DFT results

compound	symmetry	system	theory	result
Au4Cu	I4/mmm	-	r²SCAN+SOC	density of states N(E) averaged over approximately E_F ± 0.2 eV 0.268 states/eV per atom
rhombohedral Cd3Hg2S4Se	R3m, rhombohedral	biaxial ε_∥ = +1%, (0001) plane	GGA-PBEsol	elastic strain energy 1.451 meV/atom; average of the two in-plane principal stresses (tension taken as positive) 0.909 GPa